compound & space group & case & functional & remark & result \\
\hline
Sr$_{2}$Rh$_{3}$CuGa$_{4}$ & P$\bar{4}$m2 & neutral H in an interstitial position, 30 atoms/cell & vdW-DF3-opt1 & - & DOS within ~0.4 eV of E$_{F}$ 0.511 states/eV per atom \\
Sc$_{3}$NiC$_{4}$ & Immm & W substituting for Sc (8-fold site), 1/12 substitution & r²SCAN & - & DOS within ~0.4 eV of E$_{F}$ 0.331 states/eV per atom \\
MoReS$_{3}$Te & Pm & Bi substituting for Mo (3-fold site), 1/4 substitution & HSEsol & - & DOS within ~0.4 eV of E$_{F}$ 0.270 states/eV per atom \\
alpha-MoB$_{2}$ & P6/mmm & Zr substituting for Mo, 1/18 substitution & r²SCAN & - & DOS within ~0.4 eV of E$_{F}$ 0.462 states/eV per atom \\
RhPt$_{4}$Cu$_{7}$ & P$\bar{3}$m1 & - & HSEsol & - & DOS within ~0.4 eV of E$_{F}$ 0.359 states/eV per atom; G$_{Hill}$ 84.37 GPa; polycrystalline Young's modulus (Hill) 223.6 GPa; elastic tensor component C$_{11}$ 392.0 GPa; elastic tensor component C$_{12}$ 147.7 GPa; elastic tensor component C$_{13}$ 132.5 GPa \\
ScZrRh$_{6}$ & P4/mmm & neutral Sc monovacancy, 32 atoms/cell & r²SCAN & - & DOS within ~0.4 eV of E$_{F}$ 0.883 states/eV per atom \\
Ti$_{2}$GaC MAX phase & - & Si substituting for C, Si doping level: 25% & r2SCAN-L & - & DOS within ~0.4 eV of E$_{F}$ 0.549 states/eV per atom \\
MoNi$_{3}$ & P6$_{3}$/mmc & - & PBEsol & - & DOS within ~0.4 eV of E$_{F}$ 1.069 states/eV per atom \\
GeSiC & Cm & B substituting for C (site 1 of 2), 1/12 substitution & GFN1-xTB (tight binding) & - & DOS within ~0.4 eV of E$_{F}$ 0.104 states/eV per atom \\
6R-TaS2 & R3m & Hf substituting for Ta (site 1 of 2), 1 in 8 & r²SCAN & doubtful: the cells may differ in a second way, such as a distortion that only some of them made, so their differences needn't come from the stated change & DOS within ~0.4 eV of E$_{F}$ 0.429 states/eV per atom \\
CuAl$_{4}$ & I4/mmm & neutral H in an interstitial position, 25 atoms/cell & LDA+U & doubtful: the k-mesh, or the interpolation on it, may be too coarse & DOS within ~0.4 eV of E$_{F}$ 0.311 states/eV per atom \\
La6BiSe5 & C2/m & - & r²SCAN & - & DOS within ~0.4 eV of E$_{F}$ 0.566 states/eV per atom \\
Ca$_{2}$Ag$_{4}$ZnGa$_{3}$ & C222 & Ge substituting for Ga (4-fold site), 1/9 substitution & LDA & - & DOS within ~0.4 eV of E$_{F}$ 0.461 states/eV per atom \\
Ti2Sn & P63/mmc & Co substituting for Sn, 1 in 12 & PBEsol & - & DOS within ~0.4 eV of E$_{F}$ 1.024 states/eV per atom \\
RhSi$_{2}$ & C2/m & - & SOGGA11 & - & DOS within ~0.4 eV of E$_{F}$ 0.281 states/eV per atom \\
V$_{15}$Rh & Pm$\bar{3}$m & neutral vanadium monovacancy (site 1 of 4), 32 atoms/cell & HSE06 & - & DOS within ~0.4 eV of E$_{F}$ 0.898 states/eV per atom \\
La2Ir4NiGe3 & P-4m2 & Au substituting for Ir (site 1 of 3), 1 in 12 & r2SCAN+SOC & - & DOS within ~0.4 eV of E$_{F}$ 0.656 states/eV per atom \\
LiYbS$_{2}$ & R$\bar{3}$m & - & PBEsol & - & DOS within ~0.4 eV of E$_{F}$ 2.897 states/eV per atom \\
Chevrel-phase Mo$_{6}$SnSe$_{8}$ & - & neutral Mo self-interstitial, 30 atoms/cell & PBEsol & doubtful: the average over energy may be far from the value at the Fermi level itself, and can even change the other way & DOS within ~0.4 eV of E$_{F}$ 0.338 states/eV per atom \\
L21 Co$_{2}$FeAl & - & Sb substituting for Co, 1/16 substitution & PBEsol & - & DOS within ~0.4 eV of E$_{F}$ 0.626 states/eV per atom; degree of spin polarisation around E$_{F}$ -37.34 %; net spin magnetisation per cell 40.03 Bohr magnetons; maximum local spin moment 2.773 Bohr magnetons \\
MgPt$_{2}$In & I4/mmm & - & r²SCAN & - & DOS within ~0.4 eV of E$_{F}$ 0.278 states/eV per atom \\
Al & P4$_{1}$32 & - & PBEsol & doubtful & DOS within ~0.4 eV of E$_{F}$ 0.392 states/eV per atom \\
Mg$_{5}$Zn$_{4}$Al$_{4}$ & P$\bar{1}$ & neutral Zn on the Mg site (4-fold site), 26 atoms/cell & PBEsol & - & DOS within ~0.4 eV of E$_{F}$ 0.389 states/eV per atom \\
PdPtGe & P31m & Ga substituting for Ge (next to 6 Pd and 3 Pt), 1/9 substitution & r²SCAN & - & DOS within ~0.4 eV of E$_{F}$ 0.259 states/eV per atom \\
Sc$_{8}$Bi$_{3}$AsTe$_{4}$ & R$\bar{3}$m & I substituting for Te (site 1 of 2), 1/8 substitution & LDA & - & DOS within ~0.4 eV of E$_{F}$ 0.557 states/eV per atom \\
Ca$_{3}$RhZn$_{3}$ & P$\bar{1}$ & - & SG4 & - & DOS within ~0.4 eV of E$_{F}$ 0.598 states/eV per atom \\
UCo$_{3}$ & R$\bar{3}$m & - & r²SCAN & - & DOS within ~0.4 eV of E$_{F}$ 1.445 states/eV per atom \\
MgIrP & Pnma & - & PBEsol & - & DOS within ~0.4 eV of E$_{F}$ 0.330 states/eV per atom; G$_{Hill}$ 61.31 GPa; polycrystalline Young's modulus (Hill) 162.8 GPa; ν$_{H}$ 0.328; speed of sound (longitudinal, polycrystalline) 5.073 km/s; shear sound speed (polycrystalline) 2.566 km/s \\
MnFe$_{2}$Si & Fm$\bar{3}$m & Co substituting for Fe, 1/16 substitution & HSE06 & doubtful: the run may have ended in a false, metastable or unconverged electronic or spin state & DOS within ~0.4 eV of E$_{F}$ 0.365 states/eV per atom; degree of spin polarisation around E$_{F}$ -16.38 %; net spin magnetisation per cell 58.67 Bohr magnetons; maximum local spin moment 3.146 Bohr magnetons \\
A15 V$_{3}$Si & Pm$\bar{3}$n & Cr substituting for vanadium, Cr doping level: 4.17% & PBEsol & doubtful: the cells may differ in a second way, such as a distortion that only some of them made, so their differences needn't come from the stated change & DOS within ~0.4 eV of E$_{F}$ 1.220 states/eV per atom \\
Rh$_{3}$Ge$_{2}$ & P$\bar{3}$m1 & - & PBEsol & doubtful & DOS within ~0.4 eV of E$_{F}$ 0.313 states/eV per atom \\
MgAg$_{5}$Zn & P4/mmm & neutral Ag on the Mg site, 28 atoms/cell & LDA & - & DOS within ~0.4 eV of E$_{F}$ 0.308 states/eV per atom \\